First-principles data

When monoclinic CsZnAs (space group C2/m) is calculated with TM (remark: doubtful), the effective mass of electrons is 0.22 m0. When monoclinic NbW₂Cu₂Al₄ (space group C2/m) is calculated with r2SCAN (remark: doubtful: the cell and its end members may not have kept one structure), the excess enthalpy over a mechanical mixture of C2/m W₃Cu₂Al₄ and C2/m Nb₃Cu₂Al₄ is 13.12 meV atom⁻¹.